Simulation summary

crystal & case & method & remark & electron-impact ionization rate coefficient (Maxwellian electrons, kT = 2 eV) [m³/s] & electron-impact ionization rate coefficient (Maxwellian electrons, kT = 3 eV) [m³/s] & electron-impact ionization rate coefficient (Maxwellian electrons, kT = 5 eV) [m³/s] & electron-impact ionization rate coefficient (Maxwellian electrons, kT = 10 eV) [m³/s] \\
\hline
gaseous Al(allyl) & name: (allyl)aluminium & binary-encounter-Bethe (BEB) theory on G0W0 levels//ωB97X-D3(BJ) & not checked against measurements & 1e-15 & 5.7e-15 & 2.7e-14 & 1.1e-13 \\
gaseous BFBr2 & name: dibromofluoroborane & binary-encounter-Bethe (BEB) theory on G0W0 levels//ωB97X-D3(BJ) & not checked against measurements & 2.1e-16 & 2e-15 & 1.4e-14 & 7.4e-14 \\
gaseous SeEt2 & name: diethylselenium & binary-encounter-Bethe (BEB) theory on G0W0 levels//ωB97X-D3(BJ) & not checked against measurements & 7.5e-16 & 4.9e-15 & 2.7e-14 & 1.3e-13 \\